{"compound": "scandium(III) selenide", "space_group": "R-3c", "method": "GGA-PBEsol", "lowest zone-center optical phonon frequency (negative if imaginary) [cm⁻¹]": 72.22}